We ran DFT (LDA) on Co3Hf2Mn (No. 166) (-1.5% biaxial strain in the (0001) plane, other dimensions held) and found that its net moment is 0.3 μB/atom.
We ran DFT-PBEsol on ordered Mg0.5Hg0.5MnTe2 (No. 160) (remark: not the ground state) and found that its net moment is 1.2 μB/atom.
We ran rMS-RPBEl on MnCo2Pt8 (C2/m) (-3% biaxial strain in the (100) plane) and found that its net moment is 0.9 μB/atom.
When HfPtS6V (No. 149) is calculated with rMGGAC, the net moment is 0.1 μB/atom.